Computed values

| compound | space group | system | method | remark | result |
|---|---|---|---|---|---|
| Ga2Ti2O7 (gallium titanium oxide) | P21/c | Zn-on-Ga substitution (Zn_Ga), site fraction 1/8 | r²SCAN+D3(BJ) | doubtful: it includes the strain energy of another functional's geometry | substitution energy 3.09 eV |
| intermetallic IrZnGa | P-62m | neutral Zn vacancy defect (v_Zn), 27-atom host supercell | r²SCAN | - | density of states within about 0.4 eV of the Fermi level 0.358 states/eV per atom |
| BeCd4Se5 | I-4 | - | PET-OMAD-S+D3(BJ) (machine-learned potential) | - | bulk modulus 60 GPa |
| Cs4Rb2SbBi | P-6m2 | neutral Rb vacancy defect (v_Rb) (9-fold site), 32-atom cell, chemical potentials of the pure elements | r²SCAN+SOC | doubtful: it includes the strain energy of another functional's geometry | formation energy 1.16 eV |